LAK on r2SCAN geometries gives the metal with the most spin at an O vacancy (charge +1) in amorphous InZnO_x (In/Zn = 1/3) (remark: not checked against measurements; a learned potential made the glass; the isotropic part lacks core polarization; such forms are almost never the stable ones; most sites may ionize in a larger cell; some sites ionize in HSE06) an isotropic ⁶⁷Zn hyperfine coupling (mean over 10 sites where that is Zn) of 260 MHz, an isotropic ⁶⁷Zn hyperfine coupling (lowest of 10 sites where that is Zn) of 158 MHz, an isotropic ⁶⁷Zn hyperfine coupling (highest of 10 sites where that is Zn) of 367 MHz and a scatter (1σ) of the isotropic ⁶⁷Zn hyperfine coupling (over 10 sites where that is Zn) of 62 MHz.